Calculations on Cs$_2$Na$_2$O$_{11}$P$_2$Tc$_2$ (space group P-1, No. 2) with DFT-HSE06 yield a computed direct gap E$_g$^dir of 2.99 eV, a mass per unit volume of 4.17 g/cm3 and a formation energy ΔE$_{cp}$ relative to the most competing phases of 67 meV per atom.
Calculations on Tl2HgCd3Te5 (space group Pm) with DD-RSH-CAM with spin-orbit coupling yield a computed band-gap energy of 1.14 eV.
With DFT-r2SCAN, we obtain for the (101) surface of O$_7$Tc$_2$W (space group I-4m2, No. 119) a surface energy γ of 0.82 J m⁻².
Calculations on Mn$_4$NbSbSnTi (space group P4/mmm, No. 123) with DFT-r2SCAN yield a maximum local moment m$_{max}$ of 3.47 Bohr magnetons, a volume magnetization μ$_{0M}$ of 0.95 T and an absolute value of the spin polarization at E$_F$ of 30 %.
Calculations on AgNO$_5$V (space group P2$_1$/m, No. 11) with r²SCAN+U+rVV10 yield a computed direct gap E$_g$^dir of 1.61 eV.
With DFT-r2SCAN, we obtain for AlSi$_2$W (space group P4$_2$/mnm, No. 136) a formation energy per atom of 0.11 eV atom⁻¹.
Calculations on GeNb$_3$V$_2$ (space group P1, No. 1) with DFT-r2SCAN yield a formation energy per atom of -0.22 eV atom⁻¹.
With r²SCAN+DMFT at 600 K with a fixed double counting, paramagnetic, we obtain for AlCo$_4$Fe$_4$MnSi$_3$Ti$_3$ (space group Fm-3m, No. 225) (double counting: fixed, kelvin: 600) an energy gap from paramagnetic DMFT of 0.0 eV, a largest persistent on-site moment along one axis in the paramagnetic DMFT solution of 2.90 Bohr magnetons and a maximum root-mean-square z component of the instantaneous local moment in DMFT of 3.17 Bohr magnetons.
Calculations on CoFeSiTi$_2$ (space group P1, No. 1) with DFT-r2SCAN yield a formation energy per atom of -0.49 eV atom⁻¹.
With r²SCAN+rVV10, we obtain for CoCr$_2$CuTe$_6$ (space group R3m, No. 160) a volume per atom of 24.0 Å³ per atom.
With DFT-r2SCAN, we obtain for CuRhTa (space group Cmcm, No. 63) a mass per unit volume of 12.94 g/cm3, a formation energy ΔE$_{cp}$ relative to the most competing phases of 41 meV per atom, an energy of cohesion of 6.08 eV atom⁻¹ and a density of states at the Fermi level of 0.42 per eV per atom.
Calculations on the (001) surface of KBaAuTe (space group P4/nmm) with DFT-r2SCAN yield a surface energy γ of 0.34 J m⁻².